With r2SCAN+rVV10, we obtain for a 3-atom Al cluster on Mo(110) (lowest form found, unreacted with the surface) (remark: this method missed its lab check) a binding energy per atom against isolated adatoms (positive if bound) of 0.24 eV, an energy to detach one atom as an isolated adatom of 0.36 eV, an energy per atom relative to the bulk metal of -0.71 eV and a binding energy per atom against free atoms (positive if bound) of 4.45 eV.